Calculated properties

Compound  Space group  System  Theory  Formation energy [eV per atom]  lab value
marcasite-type MnSb₂  No. 58  without spin polarization  r²SCAN  0.26  -
La3BeO  Pm-3m  -  r²SCAN  -1.09  -
hexagonal Be₂ReN₃  No. 194  -  r²SCAN  -0.88  -
tetragonal CaSmAlO₄  No. 107  -  r²SCAN  -3.50  -
orthorhombic CaTa₂O₆  No. 36  -  r²SCAN  -3.25  -
trigonal Tl₂MoO₄  No. 164  -  GGA-PBE  -1.57  -
orthorhombic BaTe  No. 63  -  GGA-PBE  -1.71  BaTe (Fm-3m): formation enthalpy -269.6 kJ/mol, or -1.397 eV/atom
hexagonal Co₃Pd  No. 194  -  r²SCAN  0.01  -
K2OsO2Br4  I4/mmm  -  GGA-PBE  -1.13  -
LiMgMn2S4  P1  -  r²SCAN  -1.19  -
LaCuP2  I4/mmm  -  r²SCAN  -0.99  -
monoclinic Tl₂CuPdCl₆  No. 4  -  r2SCAN+rVV10  -0.95  -
trigonal ThTiGeO₆  No. 149  -  HSE  -2.95  -
orthorhombic UO₂(OH)₂  No. 41  -  r2SCAN+rVV10  -2.25  UO2(OH)2 (phase not stated): formation enthalpy -367.5 kcal/mol, or -2.277 eV/atom (298 K)
cubic Ca₃Sb₂  No. 220  -  r²SCAN  -1.07  Ca3Sb2 (La2O3 type (D5_2), P-3m1): formation enthalpy -728 kJ/mol (298 K)
orthorhombic K₂HfCd₃As₄  No. 21  -  r2SCAN+rVV10  -0.60  -
tetragonal ordered Na₀.₅Li₀.₅AgS  No. 115  -  HSE  -0.71  -
orthorhombic SrAlF₅  No. 62  -  r²SCAN  -4.01  -
rhombohedral RbLaSe₂  No. 166  -  r2SCAN+rVV10  -2.09  -
hexagonal Th₆ScNi₃  No. 186  -  DFT-LDA  -0.25  -
monoclinic LiFe₃O₅  No. 4  -  GGA-PBE  -1.44  -
hexagonal Na₂MgGe  No. 194  -  GGA-PBE  -0.16  -
hexagonal Ca₅Pd₉Tl₂B₂  No. 187  -  r²SCAN  -0.61  -
tetragonal Cs₂CeI₆  No. 128  -  GGA-PBE  -1.40  -
Y3MgB5  R-3m  -  r²SCAN  -0.52  -
K3Cu3Si2O7  R32  -  r²SCAN  -1.85  -
monoclinic GeSbSe₂I  No. 12  -  optB86b-vdW  -0.27  -
rhombohedral LiSrF₃  No. 167  -  HSE  -3.62  -
tetragonal NaCoO₂  No. 122  -  r2SCAN+U  -1.39  -
monoclinic Ba(NH₂)₂  No. 12  -  r²SCAN  -0.60  Ba(NH2)2 (Cc): formation enthalpy -78.9 kcal/mol (298 K)
tetragonal CaLa₄Sb₄Te  No. 139  -  r²SCAN  -1.60  -
orthorhombic ScW₂Re₂B₅  No. 63  -  r²SCAN  -0.42  -